Computed values

| Crystal | Symmetry | System | Theory | Remark | Result |
|---|---|---|---|---|---|
| V_O in a-In-Ga-Zn-O (In:Ga:Zn = 4:2:3) | - | 168-atom cell, configuration 2 | r²SCAN | a learned potential made the glass; not checked against measurements; the RPA puts such levels lower in energy | trap depth below E_C of the (+2/0) level, with the energetically preferred site taken for each charge -0.27 eV |
| reaction FeS2(g) + e⁻ → FeS⁺(g) + S⁻(g) + e⁻ | - | - | PBE0-D3(BJ)//ωB97X-D3(BJ) | not checked against measurements; a ground state's spin is unsure | thermochemical threshold at 0 K 8.89 eV |
| the gas-phase ion-pair formation e⁻ + TaFCl3 → TaCl3⁺ + F⁻ + e⁻ | - | - | PBE0-D3(BJ)//ωB97X-D3(BJ) | not checked against measurements | thermochemical threshold at 0 K 10.12 eV |
| HfCl4/O-terminated TiN(111), the O filling every site of the would-be next N layer | - | not dissociated, surface concentration 1.08E14 cm-2 | RPA@PBEsol//r²SCAN+rVV10 | not checked against measurements; an idealized termination; at best metastable, as a reacted form is lower in r2SCAN+rVV10 | adsorption energy (negative if bound) -0.43 eV |
| amorphous Ga-Zn oxide (Ga:Zn = 1:1) | - | O atom (bonded to 2 Ga and 1 Zn; 2.69 Å from the defect) at interstitial H (charge -1; as H on metal; nearest metals Zn at 1.7 Å, Zn at 1.9 Å, Ga at 2.4 Å, Ga at 3.2 Å and Zn at 3.3 Å) | HSE06 on r²SCAN geometries | such values missed their lab check; a learned potential made the glass; usually not the lowest form at this charge | C_Q(¹⁷O) 4.73 MHz |
| gaseous HfF(NMe2)2 | - | name: bis(dimethylamido)fluorohafnium | ωB97M-V//ωB97X-D3(BJ) | not checked against measurements | vertical IP 6.14 eV; adiabatic ionisation energy 5.96 eV; VEA 0.31 eV; adiabatic electron affinity EA_ad 0.37 eV; vertical detachment energy (VDE) of the anion 0.48 eV |
| displacement of H2O from [Ga(H2O)6]³⁺ by CH4N2S to form [Ga(CH4N2S)(H2O)5]³⁺ in aqueous solution | - | ligand, in any protonation state: thiourea | PBE0-D3(BJ)/SMD//B3LYP-D4 with no outer waters | the same calculation in ωB97M-V/SMD missed its lab check; the method's mean absolute error on like measurements is 8.8 log units | log10 of the stability constant at 25 °C 0.2 |
| wurtzite ZnO with Mg on 58.3% of the cation sites | - | stress-free, one quasi-random Mg28Zn20O48 cell | DFT-LDA | not checked against measurements | k_t² 17.9 % |
| O-precovered Ru(0001) (θ = 0.25 ML, hcp hollows, 2×2 structure) | - | tetrakis(dimethylamido)hafnium adsorbed, cell footprint 1.01 nm² | transition-state theory on r²SCAN+rVV10 | not checked against measurements; crowded by its periodic images | Arrhenius activation energy for molecular desorption (250 °C) 3.08 eV; base-10 logarithm of the Arrhenius A factor for non-dissociative desorption in s⁻¹ at 250 °C 23.8; log10 of the first-order rate constant for molecular desorption in s⁻¹ at 150 °C -12.9; log10 of the first-order rate constant for molecular desorption in s⁻¹ at 250 °C -5.9; log10 of the first-order rate constant for molecular desorption in s⁻¹ at 350 °C -1.1; log10 of the first-order rate constant for molecular desorption in s⁻¹ at 450 °C 2.3 |
| a Si dangling bond (backed by three O) near the interface of SiO2 on Si(001) (model 2) | - | 2.6 Å into the amorphous SiO2 from interface 1, Fermi level at the VBM of Si, against H2 molecules | HSE | one site in one model; not checked against measurements | defect formation energy from the H-passivated site, charge state 0 1.98 eV; defect formation energy from the H-passivated site, charge state -1 3.48 eV |
| ZnInGaO4 (indium gallium zinc oxide) | R3m | Sn_In, ordered structure, charge state +1, phonon-carrier scattering neglected, directionally averaged | PBEsol (partly with r²SCAN force constants) + T-matrix and Boltzmann transport | the same calculation in r2SCAN missed its lab check on dopants that give free carriers; the defect's scattering is probably a little low; the real, disordered material conducts heat much less well | κ_L at 300 K with 1 × 10¹⁷ defects/cm³ 23.2 W/m·K; κ_ph (T = 300 K, n_def = 1 × 10¹⁸ cm⁻³) 23.2 W/m·K; κ_lat(300 K) at a defect concentration of 1×10¹⁹ cm⁻³ 23.2 W/m·K; lattice thermal conductivity at 300 K for a defect concentration of 1 × 10²⁰ cm⁻³ 22.7 W/m·K; lattice thermal conductivity at 300 K for a defect concentration of 1 × 10²¹ cm⁻³ 19.5 W/m·K |
| non-crystalline In2O3 | - | O atom (bonded to 4 In; 2.82 Å from the defect) at interstitial H (charge -1; as H on metal; nearest metals In at 1.8 Å, In at 1.9 Å, In at 3.2 Å, In at 3.3 Å and In at 3.4 Å) | LAK on r²SCAN geometries | such values missed their lab check; a learned potential made the glass; usually not the lowest form at this charge; includes a lasting rearrangement of the glass | C_Q(¹⁷O) 3.59 MHz |
| the gas-phase reaction SiH3F → SiH3 + F | - | - | a collision-limit estimate on r²SCAN-D4//PBE0-D3(BJ) | not checked against measurements | log10 of an upper bound on the high-pressure rate constant in s⁻¹ at 200 °C -49.8; log10 of an upper bound on the high-pressure rate constant in s⁻¹ at 300 °C -38.1; log10 of an upper bound on the high-pressure rate constant in s⁻¹ at 400 °C -29.9 |
| amorphous indium gallium zinc oxide with an atomic ratio of In:Ga:Zn = 1:1:2 | - | Zn atom (neighbours O at 1.88, 1.91 and 2.00 Å; H at 1.80 Å; nearest metal In at 3.05 Å; 1.8 Å from the defect) at an O vacancy holding two H (charge +2; as one H on metal and a hydroxyl; the missing O was bonded to 1 In, 1 Ga and 2 Zn; nearest metals In at 2.0 Å, Zn at 2.2 Å, Zn at 2.4 Å, Ga at 2.6 Å and Zn at 3.5 Å) | r²SCAN | such values missed their lab check; a learned potential made the glass; includes a lasting rearrangement of the glass | zinc-67 quadrupolar coupling C_Q -27.9 MHz; electric field gradient asymmetry parameter 0.29 |
| the gas-phase dissociation CF3CHF → C2HF3 + F | - | parent molecule: 1,2,2,2-tetrafluoroethyl radical | r²SCAN-D4//ωB97X-D3(BJ) | not checked against measurements | 0 K bond dissociation energy 3.11 eV |
| H2 adsorbed on Si-terminated CoSi2(111) with 13.5 × 10¹⁴ atoms/cm² of predeposited Si | - | 1.12 nm² of surface per periodic cell | r²SCAN+rVV10//rev-vdW-DF2 | the same calculation in rev-vdW-DF2 missed its lab check on clean surfaces | adsorption energy E_ads (negative = bound) -0.07 eV; change in adsorbate binding energy from the clean surface (positive = weakened, negative = strengthened) -0.02 eV |
| MoCl4 adsorbed on Mo(110) already carrying 8.0 Cl adatoms per square nanometre | - | 1.12 nm² of surface per periodic cell | optB88-vdW//rev-vdW-DF2 | the same calculation in rev-vdW-DF2 missed its lab check on clean surfaces; the layer rearranges into a higher form than its reference, and a lower one may exist; an adsorbed state may be short-lived | adsorption energy E_ads (negative = bound) -0.49 eV |
| chlorine atom replacing selenium in a free-standing InSe monolayer | - | - | HSE | depends on the cell's size; such values missed their lab check | ε(0/1-) − E_v 1.95 eV; E_c − ε(0/1-) 0.32 eV; CTL (0/-1) w.r.t. vacuum -4.49 eV |
| diamond cubic silicon | - | Cl_i-C_Si associate, charge -1, Cs but nearly C3v symmetry, local vibrational mode: the 2nd highest of 3 | r²SCAN | - | harmonic vibrational frequency shift on substituting ¹³C for the defect's ¹²C -22.4 cm⁻¹; isotopic shift Δν in the harmonic approximation (³⁰Si relative to ²⁸Si at a site 1.90 Å from the C of the defect) -3.1 cm⁻¹ |
| alpha-cristobalite SiO2 (101) surface, single silanol coverage 4.9 /nm² | - | reaction O-WCl4* + AlMe3 → O-WMeCl3* + AlMe2Cl (ligand swap with a co-reactant; following O-H* + WCl5 → O-WCl4* + HCl; the grafted W is bonded to one O and one OH of the surface), cell cross-section 1.63 nm² parallel to the surface | r²SCAN+rVV10 | - | ZPE contribution to the surface reaction barrier E_a, referenced to the adsorbed reactant 0.00 eV; zero-point energy correction to the transition-state energy relative to the separated reactants 0.02 eV; ZPE(adsorbed state before reaction) − ZPE(separated reactants) 0.03 eV; change in the reaction energy on including ZPE, for separated reactants going to separated products 0.01 eV |
| amorphous ternary oxide containing gallium and zinc in a mole ratio of 1 to 5 | - | Zn atom (bonded to 4 O; 3.01 Å from the defect) at interstitial H (charge +1; as a hydroxyl; nearest metals Zn at 2.3 Å, Zn at 2.4 Å, Zn at 2.5 Å, Zn at 2.7 Å and Zn at 3.0 Å) | LAK on r²SCAN geometries | such values missed their lab check; a learned potential made the glass | zinc-67 quadrupolar coupling C_Q 23.3 MHz |
| zincite (zinc oxide) | - | Se_O, zero net charge | r²SCAN | - | Se–Zn interatomic distance (3 closest Zn neighbours) 2.33 Å; Se–Zn stretching force constant for the 3 nearest Zn neighbors 7.3 eV/Å²; Se–Zn distance (4th nearest Zn atom) 2.35 Å; k_stretch(Se–Zn) for the 4th nearest Zn 6.5 eV/Å² |
| dissociation of adsorbed CuH into adsorbed Cu and H on Al-terminated θ-CuAl2(001) | - | - | rev-vdW-DF2 | this method puts whole depositions too far uphill; the surface itself rearranges | reaction energy E_rxn, non-interacting separate adsorbates 0.24 eV |
| bare W(110) | - | surface W atom (bonded to 10 W, and to C of the adsorbate; 0.1 Å above the adsorbate-free surface's top heavy atom; one of 3 alike) beside reacted AlMe2(OiPr) (split into C4H10AlO (on W) and CH3 (on W)), coverage 0.88 per nm² | r²SCAN on r²SCAN+rVV10 geometries | other products may be lower | ground-state Bader charge of W 0.11 e; net Bader charge of the core-ionized tungsten atom, core-hole charge included -0.46 e; highest minus lowest initial-state W 4f7/2 core-level shift (CLS) among like atoms 0.17 eV |